rhombohedral Mg₄Rh₂IrAu [No. 166] was studied in DFT (LDA) (remark: doubtful: it includes the strain energy of another functional's geometry), where its ΔHf equals -0.5 eV atom⁻¹.

tetragonal Mn₂Fe₃Pd₂ [No. 107] was studied in DFT-PBEsol, where its magnetization M equals 1.5 μB/atom.

Within DFT (LDA), rhombohedral Ba₂NCl [No. 166] is found to have a hole effective mass (harmonic mean over directions) of 1.680 m₀.

Within rVV10, C7H5N3S6 [P-1] is found to have a B0 of 16 GPa.

Within r2SCAN+D3(BJ), monoclinic SnPt₄S₁₀ [No. 12] (at 4.5 GPa) is found to have a maximum first-shell S–neighbour separation r_max of 2.532 Å and a volume strain εV of -10.56 %.

Within RPA@r2SCAN, orthorhombic Cr₅Pb [No. 65] is found to have a ΔHf of 0.4 eV atom⁻¹.

Within EAM (force field), trigonal Mo₆PtNi₂ [No. 164] (remark: without LO-TO splitting) is found to have a top zone-centre optical mode of 220 cm-1.

Within LMBJ, monoclinic PbGe₂Cl₆ [No. 12] (-1% strain applied along the [100] axis) is found to have an electron effective mass of 0.68 m₀.

orthorhombic CaRhSe₃ [No. 63] (-1% (001) biaxial strain) was studied in DFT-r2SCAN, where its atomic volume equals 21 Å3/atom.

C13H16Ru [P-1] (at 6 GPa) was studied in r2SCAN+D3(BJ), where its calculated band gap equals 3.3 eV.

Within DFT-HSE06, Sn2VMo2Te10 [P-3m1] is found to have a magnetization M of 0.1 μB/atom.

Within DFT-HSE06, rhombohedral ordered Na₀.₈Li₀.₂I [No. 166] (-1% (11-20) biaxial strain) is found to have an atomic volume of 32 Å3/atom.